AgIn in C2/m, -1.5% biaxial strain in the (001) plane
functional: PBEsol
average volume per atom: 19.9 Å³ per atom

orthorhombic VCuPCl in Fmm2, no. 42
functional: PBE+D3(BJ)
remark: not the ground state
density of states within about 0.4 eV of the Fermi energy: 0.716 states/eV per atom
max. atomic spin moment m_s: 1.704 μ_B

rhombohedral Al2SbAs in R3m, no. 160
functional: PBE
stiffness matrix element C13: 28.69 GPa
stiffness matrix element C33: 115.0 GPa
stiffness matrix element C44: 29.36 GPa

cubic ZnRbF3
functional: PBEsol
theoretical energy band gap: 3.64 eV